Within HSE06, trigonal AgZnGa (P3m1) is found to have an electronic DOS in a window of about ±0.4 eV centered on the Fermi energy of 0.297 states/eV per atom. Within PBEsol, K2Li2ThS4 (C2/m) (remark: doubtful) is found to have a harmonic mean of the directional hole effective masses of 4.100 m0. Within TM, the (100) surface of AuSn (Pnma) (4.3 Å film) (remark: doubtful: it includes the strain energy of another functional's geometry) is found to have a surface energy per unit area of 0.8 J m-2. A neutral vacancy on the S sublattice (site 2 of 3) in a sheet of TaWS₃Se (pure-element reservoirs, 36-atom supercell) was studied in r²SCAN, where its defect formation energy equals 3.1 eV. trigonal NaCu₄Se₃S (P3m1) was studied in r²SCAN (remark: doubtful: the cell and its end members may not have kept one structure), where its mixing enthalpy with respect to P-3m1 NaCu₄S₄ and P-3m1 NaCu₄Se₄ equals 25.30 meV per atom. Neutral interstitial H in B8 AlP (48-atom supercell, P-rich conditions) was studied in HSE06 (remark: doubtful: it includes the strain energy of another functional's geometry), where its defect formation energy equals 0.8 eV. tetragonal VCo₃Si₅ (I-4m2) was studied in HSE06, where its electronic DOS in a window of about ±0.4 eV centered on the Fermi energy equals 0.257 states/eV per atom. trigonal MnPdPtO₆ (P312) was studied in PBEsol+DMFT, where its largest screened d-shell local moment in the paramagnetic phase equals 2.976 μB and its largest equal-time local magnetic moment of any d shell equals 3.166 μB. tetragonal Nb₃Hg₂ (I4/mmm) was studied in LDA, where its electronic DOS in a window of about ±0.4 eV centered on the Fermi energy equals 0.670 states/eV per atom. A Hg atom occupying an Al lattice site (next to 9 Al and 3 Cu) in rhombohedral Ag₃Cu₂Al₃ (R3m) (sublattice concentration 1/12) was studied in PBEsol, where its electronic DOS in a window of about ±0.4 eV centered on the Fermi energy equals 0.281 states/eV per atom. Within r²SCAN, rhombohedral BaLaAsSe (R3m) is found to have a Voigt–Reuss–Hill shear modulus of 30.70 GPa, a Young's modulus (Voigt–Reuss–Hill average) of 76.65 GPa, an elastic stiffness coefficient c11 of 90.43 GPa, an elastic stiffness coefficient c12 of 27.65 GPa, an elastic stiffness coefficient c13 of 34.44 GPa and an elastic stiffness coefficient c33 of 83.09 GPa. YNi4Ga2Al (R-3m) was studied in PBEsol, where its bulk modulus equals 130 GPa.